Simulation summary

rhombohedral CmHI2 in #160 was studied in r2SCAN+rVV10, where its dNN(Cm–H) equals 2.34 Å and its dNN(Cm–I) equals 3.17 Å.
monoclinic Zr4Co3Rh in #6 was studied in DFT (r2SCAN), where its E_f equals -0.35 eV atom⁻¹.
Within DFT (r2SCAN), monoclinic Y2Pd3Au4 in #12 is found to have an average QTAIM atomic volume of Y of 13.4 Å3, an average QTAIM atomic volume of Pd of 18.3 Å3 and an average QTAIM atomic volume of Au of 20.9 Å3.
monoclinic titanium niobium oxide in #8 was studied in DFT (r2SCAN), where its Ti 3d PDOS per atom integrated over occupied states equals 1.9, its band center ε_3d − E_VBM of occupied Ti states equals -3.06 eV, its Nb 4d PDOS per atom integrated over occupied states equals 2.5, its band center ε_4d − E_VBM of occupied Nb states equals -3.74 eV, its O 2p PDOS per atom integrated over occupied states equals 4.8 and its band center ε_2p − E_VBM of occupied O states equals -2.41 eV.
rhombohedral MgSc2HfO6 in #146 was studied in DFT (r2SCAN), where its bulk modulus B equals 175 GPa.
Within r2SCAN+rVV10, monoclinic C5H8AgBrN2 in #15 is found to have an Ag 4d PDOS per atom integrated over occupied states of 9.9, a band center ε_4d − E_VBM of occupied Ag states of -2.09 eV, a C 2p PDOS per atom integrated over occupied states of 2.9, a band center ε_2p − E_VBM of occupied C states of -5.31 eV, a N 2p PDOS per atom integrated over occupied states of 3.5 and a band center ε_2p − E_VBM of occupied N states of -5.17 eV.
Within r2SCAN+U, monoclinic MnAlTeO6 in #15 is found to have an avg. Bader charge (Mn) of 1.93 e, an avg. Bader charge (Al) of 2.59 e, an avg. Bader charge (Te) of 3.45 e and an avg. Bader charge (O) of -1.33 e.
orthorhombic NiPd2Te2 in #72 was studied in DFT (r2SCAN), where its ρλ along the worst axis equals 19.2 ×10⁻¹⁶ Ω m².